DFT results

compound  space group  system  functional  energy to give off F2 [eV per molecule]  mass that the first step gives off as F2 [%]
rhombohedral lead hexafluorosilicate (PbSiF6)  R-3m  -  DFT-r2SCAN  8.33  10.9
BiF3  Pnma  -  DFT-r2SCAN  6.97  21.4
NaCrF6  R-3  species: F2  DFT-r2SCAN  1.74  10.1
cubic PdCeF6  Fm-3m  -  DFT-r2SCAN  3.93  2.1